With DFT-r2SCAN, we obtain for BeCdZnTe3 [P3m1] an electron effective mass of 0.14 mₑ.
Calculations on a neutral missing H atom in a sheet of LiH2N (48-site supercell) with HSEsol (remark: doubtful: the result may have an error that comes from the set-up or the analysis) yield a largest single-site spin moment (m_max) of 0.597 Bohr magnetons.
With HSE12, we obtain for a Co4InO8(001) slab [F-43m] (4.1 Å thick) a net magnetic moment μ of 0.1 μ_B/atom.
Calculations on the (010) surface of Sc7Co2Se2 [Imm2] (13.8 Å film) with optPBE-vdW yield a workfunction of 3.9 eV.
With DFT-PBEsol, we obtain for Pb substituting for In (site 2 of 2) in In3GaAs4 [Pmm2] (1 in 12) a ΔE_sub of 1.1 eV.
With DFT (LDA), we obtain for MnAu2Ga [Fm-3m] a DOS near E_F (about ±0.2 eV) of 0.406 states/eV per atom, a Fermi velocity averaged over the Fermi surface of 7.609 10⁵ m/s, a spin polarization ratio near the Fermi energy of -16.15 % and a largest single-site spin moment (m_max) of 3.630 Bohr magnetons.
With DFT-r2SCAN, we obtain for Zn3SSe2 [Cc] an atomic volume of 22 Å³/atom.
Calculations on neutral antisite Ti on the Zn sublattice in TiRh5Zn2 [I4/mmm] (32-atom cell, μ_i = μ_i(pure element)) with DFT-HSE06 (remark: doubtful: it includes the strain energy of another functional's geometry) yield a formation enthalpy of -1.3 eV.
With SevenNet-l3i5 (machine-learned potential), we obtain for a neutral C interstitial in ScVFe4 [F-43m] (24-atom cell, from the pure elements) a formation enthalpy of 0.2 eV.
Calculations on a Ba2Ag2AsSb(11-20) slab [P-6m2] (9.4 Å thick) with DFT-PBEsol yield a γ_surf of 0.8 J m⁻².
With MN15, we obtain for AuCoS2 [R-3m] a theoretical largest eigenvalue gap in the neighborhood of the Fermi level of 2.636 eV and a theoretical HOMO-LUMO energy gap ΔE_HL of 2.636 eV.
Calculations on a Ga4AlN3P2(100) slab [C2] (11.5 Å thick) with PBEsol+D3 (remark: doubtful: it includes the strain energy of another functional's geometry) yield a γ_surf of 2.3 J m⁻².